Calculated properties

According to PBEsol ΔSCF on r²SCAN+rVV10 geometries, an F atom (bonded to 2 W of the surface) of reacted SF6 (split into FS (on W) and 5 × F (on W)) on bare W(110) surface (at a coverage of 0.88/nm²) (remark: not checked against measurements; other products may be lower) has a core-level F 1s binding-energy shift (relative to F bonded to S in gaseous SF6, after adding the adsorbate-free surface's work function) of -5.32 eV.
At the PBEsol ΔSCF on r²SCAN+rVV10 geometries level, an F atom (in C2F3O2; bonded to C; one of 3 alike) of the adsorbed product of the step OH* + CF3COOH → O2CCF3* + H2O on hydroxylated monoclinic ZrO2(-111), with 4.5 bridging OH per nm² (coverage 0.75 per nm²) (remark: not checked against measurements; the product may have lower forms) shows a core-level F 1s binding-energy shift (relative to F bonded to C in gaseous CF3COOH) of -1.51 eV.
At the PBEsol ΔSCF on r²SCAN+rVV10 geometries level, an F atom (bonded to B, and to Al of the surface) of intact adsorbed BF3 on clean (0001)-oriented α-Al₂O₃ surface (at a coverage of 0.73/nm²) (remark: not checked against measurements; partly dissociated, with a bond stretched by over 18%) shows a core-level F 1s binding-energy shift (relative to F bonded to B in gaseous BF3) of -2.84 eV.
At the HSE06 ΔSCF on r²SCAN+rVV10 geometries level, an F atom (bonded to Si of the surface; 2.0 Å below the adsorbate-free surface's top heavy atom) of reacted XeF2 (split into Xe (with no bond to the surface) and 2 × F (on Si)) on Si(100)-(2×1):Cl with Cl–Si–Si–Cl dimers (at a coverage of 0.85/nm²) (remark: not checked against measurements; other products may be lower) shows a core-level F 1s binding-energy shift (relative to F bonded to Xe in gaseous XeF2) of -0.20 eV.
According to r²SCAN ΔSCF on r²SCAN+rVV10 geometries, an F atom (in a molecule with no bond to the surface; bonded to Cl; F-Cl 1.69 Å) of intact adsorbed ClF3 on 0.25 ML O(fcc)/Ir(111)-(2×2) (at a coverage of 0.98/nm²) (remark: not checked against measurements; partly dissociated, with a bond stretched by over 18%; at best metastable, as a reacted form is lower; a charge-transfer final state, so the main line may lie higher) has a core-level F 1s binding-energy shift (relative to F bonded to Cl in gaseous ClF3, 1.61 Å from its heavy neighbour, after adding the adsorbate-free surface's work function) of -6.00 eV and a final-state (screening) part of the F 1s shift (relative to F bonded to Cl in gaseous ClF3, 1.61 Å from its heavy neighbour, after adding the adsorbate-free surface's work function) of -4.57 eV.
At the PBEsol ΔSCF on r²SCAN+rVV10 geometries level, an F atom (in ClF, which has no bond to the surface; bonded to Cl; accepting an H bond from O) of reacted ClF3 (split into ClF2 (on Hf) and F (on Hf)) on HfO₂(1̄11) (monoclinic, hydroxylated, 2.3 terminal OH nm⁻² + 2.3 bridging OH nm⁻²) (at a coverage of 0.76/nm²) (remark: not checked against measurements; other products may be lower; less sure, as electrons probably drifted into a level that the hole pulls down) shows a core-level F 1s binding-energy shift (relative to F bonded to Cl in gaseous ClF3, the mean over its unlike such atoms) of -2.86 eV.
According to r²SCAN ΔSCF on r²SCAN+rVV10 geometries, an F atom (in F2Si; bonded to Si; one of 2 alike) of reacted SiF2 (turned into F2HOSi (with OH from the slab, on Si)) on α-cristobalite SiO₂(101) slab with single (Q3) silanols at a coverage of 4.9 nm⁻² (at a coverage of 0.61/nm²) (remark: not checked against measurements; other products may be lower) has a core-level F 1s binding-energy shift (relative to F bonded to Si in gaseous SiF2) of -0.80 eV, an initial-state part of the F 1s shift (relative to F bonded to Si in gaseous SiF2) of -0.10 eV and a final-state (screening) part of the F 1s shift (relative to F bonded to Si in gaseous SiF2) of -0.70 eV.
At the PBEsol ΔSCF on r²SCAN+rVV10 geometries level, an F atom (bonded to C, and to Ti of the surface; one of 2 alike) of intact adsorbed hexafluorobutadiene on clean TiN(100) slab (at a coverage of 0.86/nm²) (remark: not checked against measurements; partly dissociated, with a bond stretched by over 18%; at best metastable, as a reacted form is lower) shows a core-level F 1s binding-energy shift (relative to F bonded to C in gaseous C4F6, 1.31 Å from its heavy neighbour, after adding the adsorbate-free surface's work function) of -6.44 eV.
According to PBEsol ΔSCF on r²SCAN+rVV10 geometries, an F atom (bonded to C, and to Ru of the surface) of intact adsorbed CF2 on bare Ru(0001) (coverage 0.99 per nm²) (remark: not checked against measurements) has a core-level F 1s binding-energy shift (relative to F bonded to C in gaseous CF2, after adding the adsorbate-free surface's work function) of -5.21 eV.
At the r²SCAN ΔSCF level, the Fᵢ defect in hexagonal gallium mononitride (charge +1, atom: F with 1 N at 1.52 Å and 1 Ga at 1.92 Å, part of the defect) (remark: such values missed their lab check, which had only other elements) shows a core-level F 1s binding-energy shift (relative to F on N's site at charge +2) of -0.23 eV, an initial-state part of the F 1s shift (relative to F on N's site at charge +2) of 0.04 eV and a final-state (screening) part of the F 1s shift (relative to F on N's site at charge +2) of -0.27 eV.
According to PBEsol ΔSCF on r²SCAN+rVV10 geometries, an F atom (bonded to 3 Mo of the surface) of reacted SF6 (split into F3S (on O) and 3 × F (on Mo)) on half-monolayer (2×1) phase of O in triply coordinated sites on Mo(110) (at a coverage of 0.89/nm²) (remark: not checked against measurements; other products may be lower) has a core-level F 1s binding-energy shift (relative to F bonded to S in gaseous SF6, after adding the adsorbate-free surface's work function) of -5.03 eV.
According to PBEsol ΔSCF on r²SCAN+rVV10 geometries, an F atom (in F6Mo; bonded to Mo, and to In of the surface; one of 2 alike) of reacted MoF6 (turned into F6MoO (with O from the slab, on In and Zn)) on amorphous InGaZnO4 with 6.9 OH per nm² (coverage 0.86 per nm²) (remark: not checked against measurements; one small patch, and a learned potential made the glass; the surface is metastable, as it has a lower form; other products may be lower) has a core-level F 1s binding-energy shift (relative to F bonded to Mo in gaseous MoF6) of -3.57 eV.
At the RPBE ΔSCF on r²SCAN+rVV10 geometries level, an F atom (in C2F3O; bonded to C; one of 3 alike) of reacted CF3COOH (split into OH (on Co and Si) and C2F3O (on Co and Si)) on pristine CoSi₂(111) terminated by a complete Si–Co–Si triple layer (at a coverage of 0.91/nm²) (remark: not checked against measurements; other products may be lower) shows a core-level F 1s binding-energy shift (relative to F bonded to C in gaseous CF3COOH, after adding the adsorbate-free surface's work function) of -2.22 eV.
At the PBEsol ΔSCF on r²SCAN+rVV10 geometries level, an F atom (bonded to C, and to Ru of the surface) of intact adsorbed CF3 on clean RuAl(110) slab (at a coverage of 1.00/nm²) (remark: not checked against measurements; at best metastable, as a reacted form is lower) shows a core-level F 1s binding-energy shift (relative to F bonded to H in gaseous HF, after adding the adsorbate-free surface's work function) of -3.99 eV.
According to r²SCAN ΔSCF on r²SCAN+rVV10 geometries, an F atom (bonded to Ge, and to Cu of the surface; F-Ge 1.97 Å, F-surface Cu 2.01 Å; one of 2 alike) of intact adsorbed GeF4 on bare Cu(111) (coverage 1.14 per nm²) (remark: not checked against measurements; at best metastable, as a reacted form is lower) has a core-level F 1s binding-energy shift (relative to F bonded to Ge in gaseous GeF4, after adding the adsorbate-free surface's work function) of -6.03 eV, an initial-state part of the F 1s shift (relative to F bonded to Ge in gaseous GeF4, after adding the adsorbate-free surface's work function) of -2.33 eV and a final-state (screening) part of the F 1s shift (relative to F bonded to Ge in gaseous GeF4, after adding the adsorbate-free surface's work function) of -3.70 eV.
At the RPBE ΔSCF on r²SCAN+rVV10 geometries level, an F atom (bonded to W, and to Al of the surface; F-W 2.18 Å, F-surface Al 1.80 Å; one of 2 alike) of intact adsorbed WF6 on clean NiAl(110) slab (at a coverage of 1.08/nm²) (remark: not checked against measurements; partly dissociated, with a bond stretched by over 18%; may be in another magnetic state; at best metastable, as a reacted form is lower) shows a core-level F 1s binding-energy shift (relative to F bonded to W in gaseous WF6, after adding the adsorbate-free surface's work function) of -3.69 eV.